Computed values

SrInAl2Sb (P3m1), (11-20) surface, 4.5 Å film by DFT-LDA → electron affinity χ 3.66 eV
ordered Ga0.8Al0.2Sb (11-20) surface (#160), thickness t = 8.8 Å by DFT (PBEsol) → electron affinity χ 4.04 eV
ordered Sc0.25Al0.75N (010) surface (#8), thickness t = 4.8 Å by DFT (PBEsol) → electron affinity χ 2.90 eV
ordered In0.5Al0.5N (110) surface (#122), thickness t = 9.9 Å by HSE06 hybrid DFT → electron affinity χ 3.78 eV
Ag1 Ga1 Se1 Te1 (010) surface (#9), thickness t = 8.6 Å by DFT (PBEsol) → electron affinity χ 4.08 eV
ordered In0.5Ga0.5Se (#164), 2D sheet, 3-layer by HSE06@PBE (remark: doubtful) → electron affinity χ 4.42 eV
Pb5 S3 Se1 Te1 (11-20) surface (#160), thickness t = 8.6 Å by DFT (PBEsol) → electron affinity χ 3.55 eV
wurtzite MgTe (11-20) surface, thickness t = 11.5 Å by r2SCAN+D4 → electron affinity χ 2.83 eV